AlFe2W (Fm-3m, cubic) by SevenNet-0 (machine-learned potential) (remark: not the ground state) → wavenumber of the lowest-lying optical phonon at the Brillouin zone centre (negative if imaginary) 145.3 1/cm
Al2CdPt (P-3m1, trigonal) by DFT-PBEsol → average DOS within approximately ±0.2 eV of the Fermi level 0.517 states/eV per atom, average vF 7.337 10⁵ m/s